First-principles data

Compound; Space group; Method; Calculated least direct gap [eV]; measured
BiSCl; Pnma; HSE06; 2.84; band gap = 1.89 eV (SbSI type)
Cs3P11; R32; HSE06; 2.66; -
ThV2O6(SeO3); Pbcm; r2SCAN; 2.58; -
AgHg2SbBr2; I-42d; r2SCAN; 0.81; -
SiICl; P2_1/m; HSE06; 2.13; -
Ba3HfS5; I4/mcm; HSE06; 2.31; -
K2TeF6; P-3; HSE06; 4.85; -
Ac2GeI2; R-3m; HSE06; 0.87; -
YAl2AsSe6; P1; r2SCAN+rVV10; 1.96; -
In2Te2Se; Cc; HSE06; 1.70; -
LaBi3O4S2; P21; HSE06; 2.95; -
AgBiHgI6; P312; HSE06; 2.28; -